Simulation summary

Task: estimate the HSE06 hybrid DFT result for the (101̄1) facet of rhombohedral Au1 In8 Pd6 in R3̄, no. 148 (12.5 Å thick layer).
Answer: mean density of states in a window of roughly ±0.2 eV centred on EF 0.394 states/eV per atom

Q: What does HSE06 hybrid DFT give for the (112̄0) facet of hexagonal Ga5 Sr1 in P6/mmm, no. 191 (4.6 Å thick layer) (remark: doubtful)?
A: The mean density of states in a window of roughly ±0.2 eV centred on EF is 0.328 states/eV per atom.